Calculated properties

| formula | space group | system | functional | remark | result |
|---|---|---|---|---|---|
| wurtzite AlN | P63mc | Na on Al's site, charge 0, spin 1, about Cs symmetry, nucleus: N with 4 Al at 1.87 to 1.90 Å, 2.85 Å from the atom with the most spin, mean of 2 alike | PBEsol on HSE06 geometries | - | isotropic ¹⁴N hfcc 1.10 MHz; axial part b of the ¹⁴N hyperfine interaction (A∥ = a_iso + 2b) 1.68 MHz; ¹⁴N nuclear quadrupole coupling constant -0.10 MHz; atomic spin population (Voronoi partitioning) 0.062 electrons |
| BN | F-43m | H–Be defect pair (H_i–Be_B), charge -1, spin 1/2, about C3v symmetry, nucleus: N with 4 B at 1.55 to 1.59 Å, 1.89 Å from the atom with the most spin, mean of 3 alike | r2SCAN on HSE06 geometries | this charge is never the stable one; in a test radical the isotropic part was over 25% off the all-electron value | isotropic ¹⁴N hfcc 20.5 MHz; axial part b of the ¹⁴N hyperfine interaction (A∥ = a_iso + 2b) 2.25 MHz |
| Si2N2O | Cmc21 | Al on Si's site next to Al on Si's site, charge 0, spin 1, about C1 symmetry, nucleus: N with 2 Si at 1.76 to 1.77 Å and 1 Al at 1.89 Å, 2.91 Å from the atom with the most spin | r2SCAN on HSE06 geometries | in a test radical the isotropic part was over 25% off the all-electron value | isotropic ¹⁴N hfcc 17.8 MHz; axial part b of the ¹⁴N hyperfine interaction (A∥ = a_iso + 2b) 14.9 MHz |
| wurtzite GaN | P63mc | In on Ga's site next to interstitial F, charge 0, spin 1/2, about C1 symmetry, nucleus: N with 4 Ga at 1.93 to 1.95 Å, 2.77 Å from the atom with the most spin | DD-PBE0 on HSE06 geometries | this charge is never the stable one | isotropic ¹⁴N hfcc 8.61 MHz; axial part b of the ¹⁴N hyperfine interaction (A∥ = a_iso + 2b) 2.73 MHz; ¹⁴N nuclear quadrupole coupling constant -0.34 MHz; atomic spin population (Voronoi partitioning) 0.049 electrons |
| β-Si3N4 | P63/m | interstitial Ag, charge 0, spin 1/2, about C3h symmetry, nucleus: N with 3 Si at 1.74 to 1.75 Å, 2.86 Å from the atom with the most spin, mean of 6 alike | HSE | - | isotropic ¹⁴N hfcc 8.33 MHz; axial part b of the ¹⁴N hyperfine interaction (A∥ = a_iso + 2b) 1.22 MHz; ¹⁴N nuclear quadrupole coupling constant -2.32 MHz; ηQ 0.04; atomic spin population (Voronoi partitioning) 0.033 electrons; Ns↑ − Ns↓ in the atom's PAW sphere 0.003 electrons |